Computed values

At the r²SCAN+rVV10 level, tetragonal Cs2SrCaBi2 (space group P-4m2, tetragonal) shows a volume of 46.8 A^3/atom.

At the r2SCAN level, orthorhombic CaYSi3 (space group Cmcm, orthorhombic) shows a volume of 20.7 A^3/atom.

At the r2SCAN level, orthorhombic Ti3W3B4 (space group Amm2, orthorhombic) shows a volume of 11.3 A^3/atom.

According to r²SCAN+rVV10, monoclinic TlCuUSe4 (space group P21/m, monoclinic) has a volume of 24.7 A^3/atom.

According to r²SCAN+rVV10, rhombohedral Rb4La3BiSe8 (space group R-3m, rhombohedral) has a volume of 33.1 A^3/atom.

According to r²SCAN+rVV10, orthorhombic PbYb2Se4 (space group Pnma, orthorhombic) has a volume of 26.8 A^3/atom.

At the r2SCAN level, cubic MgPdZn4 (space group F-43m, cubic) shows a volume of 14.5 A^3/atom.

At the r2SCAN level, triclinic BaCuZn2F8 (space group P-1, triclinic) shows a volume of 14.5 A^3/atom.

According to r²SCAN+rVV10, RbMnPu2Se4 (space group Cmcm) has a volume of 28.3 A^3/atom.

According to r2SCAN, trigonal Nb3WMn8 (space group P3m1, trigonal) has a volume of 14.4 A^3/atom.

According to r2SCAN, Ta2ZnGa2Al3 (space group P-4m2) has a volume of 15.4 A^3/atom.

At the r²SCAN+rVV10 level, monoclinic Rb2NaUSe4 (space group P2/m, monoclinic) shows a volume of 30.7 A^3/atom.

According to r2SCAN, AgPdIrO6 (space group P-31c) has a volume of 11.9 A^3/atom.

According to r2SCAN, Rh5Zn2SnB2 (space group P4/mbm) has a volume of 13.1 A^3/atom.

At the r2SCAN level, HfTiSn (space group P4/nmm) shows a volume of 20.6 A^3/atom.

According to r2SCAN, monoclinic La2RhAgAu (space group P21/m, monoclinic) has a volume of 24.6 A^3/atom.

According to r2SCAN, monoclinic Pd4Au5Ga (space group C2/m, monoclinic) has a volume of 16.2 A^3/atom.

According to r²SCAN+rVV10, monoclinic NH4HS2O7 (space group P21/c, monoclinic) has a volume of 10.3 A^3/atom.

According to r2SCAN, Ti7Zn3 (space group C2/m) has a volume of 16.1 A^3/atom.

According to r²SCAN+U, Li6CoO4 (space group P42/nmc) has a volume of 8.9 A^3/atom.

According to r2SCAN, orthorhombic Li2InAlF6 (space group Imm2, orthorhombic) has a volume of 12.8 A^3/atom.

According to r2SCAN, tetragonal MgIn4Sn5 (space group P4/mmm, tetragonal) has a volume of 26.2 A^3/atom.

At the r²SCAN+rVV10 level, tetragonal RbInPo2 (space group I4/mcm, tetragonal) shows a volume of 38.1 A^3/atom.

At the r2SCAN level, hexagonal In3Ta3O6(BO3)2 (space group P-62m, hexagonal) shows a volume of 13.4 A^3/atom.